HSE06@PBE gives a 2D sheet of W<sub>3</sub>S<sub>3</sub>TeSe<sub>2</sub> [Cm] (2 layers) (remark: doubtful) a conduction band minimum below the vacuum level of 4.91 eV.

PBEsol gives an AuCuFe<sub>2</sub>Bi<sub>2</sub>(001) slab [P-4m2] (22.7 Å film) a work function of 3.81 eV.

PBE predicts that the (010) surface of Nb2WCN2 [Amm2] (17.7 Å film) has a work function of 3.83 eV.

r²SCAN predicts that Ta<sub>3</sub>WMo<sub>2</sub> [Amm2] has an a-axis lattice constant of 3.204 angstrom, a lattice parameter b of 4.639 angstrom and a lattice parameter c of 13.51 angstrom.

PBEsol predicts that a (101) film of RbInTe2 (about 8 Å thick, with Au for the outermost Rb) has a mean nearest-neighbour (NN) spacing of 2.765 angstrom, a vertical height h between the lowest and highest atoms of 7.938 angstrom and a nearest-neighbor distance between a substituted site and the rest of the film of 2.617 angstrom.

PBE+D3(BJ) predicts that InSb3Te6 [Pm] has a mean interlayer distance of 9.891 angstrom.

PBE predicts that the (110) surface of Fe3CoNi2 [Pmmm] (8.2 Å film) has a mean nearest-neighbour (NN) spacing of 2.470 angstrom, a height difference between the highest and lowest nuclei in the film of 6.176 angstrom and a minimum distance between any two atoms of 2.455 angstrom.

PBE+D3(BJ) predicts that a neutral Cl interstitial in CdCl2 [R-3m] (48-atom cell) has a net spin magnetic moment per cell of 1 μ_B and a maximum local spin moment of 0.414 μ_B.

WC gives a PtCuAl<sub>4</sub>(100) slab [I422] (6.1 Å film) (remark: doubtful) an electronic density of states near the Fermi level (within about 0.2 eV) of 0.497 states/eV per atom.

HSEsol predicts that a Sc<sub>2</sub>GeHfO<sub>7</sub>(010) slab [Cm] (8.8 Å film) has a conduction band minimum below the vacuum level of 2.32 eV.

PBE gives a rock-salt TiN(110) slab [Fm-3m] (9.0 Å film) a mean nearest-neighbour (NN) spacing of 2.050 angstrom, a height difference between the highest and lowest nuclei in the film of 7.449 angstrom and a minimum distance between any two atoms of 1.994 angstrom.

rev-vdW-DF2 gives a 2D sheet of PtSeTe [P3m1] (1 layer) a calculated E<sub>gap</sub> of 0.00 eV.